DFT results

When monoclinic CoBO3 (space group C2/c, No. 15) is calculated with a learned potential, on a structure that the potential relaxed and DFT didn't, the mean atomic volume of the structure optimised with a machine-learned potential and not with DFT is 7.34 Å^3/atom, the formation energy from a machine-learning potential on its own relaxed structure without DFT relaxation is -1.966 eV/atom and the ΔE_MLIP vs. competing phases (MLIP-relaxed, not DFT-relaxed) is 39 meV/atom.
We ran a learned potential, on a structure that the potential relaxed and DFT didn't on monoclinic K4Ru8P9 (space group C2/m, No. 12) and found that its mean atomic volume of the structure optimised with a machine-learned potential and not with DFT is 19.31 Å^3/atom, its formation energy from a machine-learning potential on its own relaxed structure without DFT relaxation is -0.531 eV/atom and its ΔE_MLIP vs. competing phases (MLIP-relaxed, not DFT-relaxed) is 65 meV/atom.